DFT results

monoclinic hafnium(IV) oxide, Ba_Hf-Nb_Hf, charge -2, spin 1/2, about C1 symmetry, nucleus: Hf with 7 O at 2.05 to 2.23 Å, 3.37 Å from the atom with the most spin by HSE => net spin on the atom (in its Voronoi cell) 0.005 electrons, net d spin on the atom (in its PAW sphere) 0.004 electrons
rutile tin(IV) oxide (P42/mnm), Zn_Sn-H_i, charge 0, spin 1/2, about C1 symmetry, nucleus: Sn with 6 O at 2.01 to 2.15 Å, 2.15 Å from the atom with the most spin by PBEsol on HSE06 geometries => net spin on the atom (in its Voronoi cell) -0.006 electrons
hafnon (hafnium(IV) silicate), F_O-P_Si, charge -1, spin 1/2, about C1 symmetry, nucleus: Si with 4 O at 1.66 to 1.74 Å and 1 P at 2.45 Å, 2.45 Å from the atom with the most spin by PBEsol on HSE06 geometries (remark: this charge is never the stable one) => net spin on the atom (in its Voronoi cell) 0.034 electrons
hafnium zirconate (HfZrO4) (Pc), F_O-Sc_Hf, polar orthorhombic phase, Hf and Zr in alternate (001) planes, charge +1, spin 1/2, on the O site with 2 Hf and 1 Zr at a mean 2.11 Å, about C1 symmetry, nucleus: Hf with 7 O at 2.02 to 2.26 Å, 3.18 Å from the atom with the most spin by r2SCAN on HSE06 geometries (remark: a lower, rearranged state exists) => net spin on the atom (in its Voronoi cell) -0.004 electrons
zircon-type ZrSiO4, La_Zr-V_O, charge -2, spin 1/2, about Cs symmetry, nucleus: La with 7 O at 2.33 to 2.60 Å, part of the defect, 3.49 Å from the atom with the most spin by r2SCAN on HSE06 geometries => net spin on the atom (in its Voronoi cell) 0.117 electrons
C (Fd-3m), Pt on C's site, charge -1, spin 3/2, about Td symmetry, nucleus: C with 3 C at 1.49 Å and 1 Pt at 1.88 Å, 1.88 Å from the atom with the most spin, mean of 4 alike by r2SCAN on HSE06 geometries => net spin on the atom (in its Voronoi cell) 0.297 electrons
beta-trisilicon tetranitride (P63/m), C_Si-Ti_Si, charge -1, spin 1/2, about Cs symmetry, nucleus: N with 1 C at 1.34 Å, 1 Si at 1.71 Å and 1 Ti at 1.99 Å, 1.99 Å from the atom with the most spin by r2SCAN on HSE06 geometries => net spin on the atom (in its Voronoi cell) 0.020 electrons
zinc-blende GaAs (F-43m), Sn on Ga's site next to a vacancy of Ga, charge 0, spin 1, about Cs symmetry, nucleus: Ga with 4 As at 2.44 to 2.47 Å, 2.44 Å from the atom with the most spin by PBEsol on HSE06 geometries (remark: probably depends on the cell's size) => net spin on the atom (in its Voronoi cell) 0.009 electrons
alpha-aluminum(III) oxide (R-3c), Pd_Al, charge 0, spin 1/2, about C1 symmetry, nucleus: Pd with 6 O at 1.98 to 2.14 Å, part of the defect and with the most spin by HSE => net spin on the atom (in its Voronoi cell) 0.620 electrons, net p spin on the atom (in its PAW sphere) -0.004 electrons, net d spin on the atom (in its PAW sphere) 0.625 electrons
MgO (Fm-3m), Nb on Mg's site, charge +1, spin 1, about D4h symmetry, nucleus: Nb with 6 O at 2.11 to 2.18 Å, part of the defect and with the most spin by DD-PBE0 on HSE06 geometries => net spin on the atom (in its Voronoi cell) 1.517 electrons
m-zirconium(IV) oxide, C_O-C_O, charge +1, spin 1/2, on the O site with 3 Zr at a mean 2.09 Å and the O site with 3 Zr at a mean 2.09 Å, about C1 symmetry, nucleus: Zr with 5 O at 2.09 to 2.20 Å and 2 C at 2.24 to 2.33 Å, 2.33 Å from the atom with the most spin by PBEsol on HSE06 geometries => net spin on the atom (in its Voronoi cell) 0.172 electrons
c-boron nitride, Si_B-V_B, charge 0, spin 1, about Cs symmetry, nucleus: Si with 4 N at 1.62 to 1.72 Å, part of the defect, 4.0 Å from the atom with the most spin by DD-PBE0 on HSE06 geometries => net spin on the atom (in its Voronoi cell) 0.003 electrons